DFT results

- Sr$_{2}$ScWO$_{6}$ [P$\bar{1}$, triclinic]: r2SCAN+U shifted to the HSE06 gap calculated onset above band gap 1.50 eV, onset of direct absorption at 10 per μm 2.69 eV, direct absorption at 589 nm 0.33 per μm, efficiency of an ideal solar cell 0.5 μm thick by direct absorption 9.0 %
- CeOBr$_{2}$ [P6$_{3}$/mmc, hexagonal]: r2SCAN+rVV10 shifted to the HSE06 gap calculated onset above band gap 0.08 eV, onset of direct absorption at 10 per μm 2.16 eV, direct absorption at 589 nm 5.4 per μm, efficiency of an ideal solar cell 0.5 μm thick by direct absorption 20.5 %
- LiGaPo$_{2}$ [I$\bar{4}$2d, tetragonal]: r2SCAN+rVV10 shifted to the HSE06 gap calculated onset above band gap 0.18 eV, onset of direct absorption at 10 per μm 2.19 eV, direct absorption at 589 nm 7.0 per μm, efficiency of an ideal solar cell 0.5 μm thick by direct absorption 28.5 %
- BaNbO$_{2}$N [P4/mmm, tetragonal]: r2SCAN shifted to the HSE06 gap calculated onset above band gap 0.19 eV, onset of direct absorption at 10 per μm 1.67 eV, efficiency of an ideal solar cell 0.5 μm thick by direct absorption 26.6 %